At the LDA level, HfGeO4 (space group P-4m2) shows an electron band mass of 0.26 m_e.
At the PBEsol+U level, TiO2 (space group Pnma) (remark: doubtful: the result may have an error that comes from the set-up or the analysis) shows an electron band mass of 4.49 m_e. When TiO2 (anatase, I41/amd) is measured, the electron mass is 1 m_e (smallest effective mass, slightly oxygen-deficient).
According to GGA-PBE, a 2D sheet of GeSe (ε_biax = +1.5% in plane) has an electron band mass of 0.23 m_e.
According to LDA, Al2GaBN4 (space group Cm) has an electron band mass of 0.41 m_e.
At the r²SCAN level, Ti2ZrPb3O9 (space group Pmm2) (remark: doubtful) shows an electron band mass of 1.22 m_e.
At the GGA-PBEsol level, NbScO4 (space group Cmmm) shows an electron band mass of 0.82 m_e.
At the PBE+D3(BJ) level, MoWS3Se (space group Cm) ((100) biaxial strain, ε = -2%) (remark: doubtful) shows an electron band mass of 0.49 m_e.
At the GGA-PBE level, GeSc2SeTe3 (space group Imm2) shows an electron band mass of 0.47 m_e.
At the GGA-PBEsol level, Al3In2As5 (space group C2) (biaxially strained by -1.5% in the (001) plane, cell otherwise fixed) shows an electron band mass of 0.08 m_e.
According to GLLB-SC, TaScCl8 (space group P2) (+6.75% [010]/[100] shear strain) has an electron band mass of 3.27 m_e.
At the LDA level, Sn2GeSi3N8 (space group Pm) shows an electron band mass of 0.36 m_e.
According to mBJ, ThAg2N2 (space group P-3) (pressurized to 6 GPa) has an electron band mass of 0.54 m_e.
At the GGA-PBE level, GeBi3SbTe7 (space group P3m1) shows an electron band mass of 0.11 m_e.
According to GGA-PBEsol, Ca2BiNbO6 (space group Amm2) (remark: doubtful) has an electron band mass of 0.93 m_e.
At the GGA-PBEsol level, cubic perovskite TiBaO3 (pressurized to 4.5 GPa) shows an electron band mass of 0.54 m_e. Measurements on TiBaO3 (P4mm) find an electron mass of 6.5 m_e (n-type).
According to GGA-PBE, h-BN (space group P6_3/mmc) (uniaxially strained by -3% along [11-20]) has an electron band mass of 0.53 m_e.
At the r²SCAN level, Al3PAs2 (space group Imm2) (fixed Ga3PAs2 cell) (remark: doubtful) shows an electron band mass of 0.32 m_e.
According to GGA-PBEsol, Al2InYN4 (space group P2/m) has an electron band mass of 0.31 m_e.
At the r²SCAN level, Zn4STe2Se (space group Pmm2) shows an electron band mass of 0.15 m_e.
At the GGA-PBE level, double perovskite ScNaCs2Cl6 (space group Fm-3m) (remark: doubtful) shows an electron band mass of 3.47 m_e.
According to LDA, In3Ga3S2Se4 (space group Cm) (-2% uniaxial strain along [100]) has an electron band mass of 0.08 m_e.
According to GGA-PBEsol, MgZnO2 (space group C2/m) (-1.2% uniaxial strain along [100]) has an electron band mass of 0.28 m_e.
At the GGA-PBE level, Ti2LaKO6 (space group Fm-3m) shows an electron band mass of 0.59 m_e.
According to GLLB-SC, MgB2ZrO6 (space group R-3) has an electron band mass of 2.12 m_e.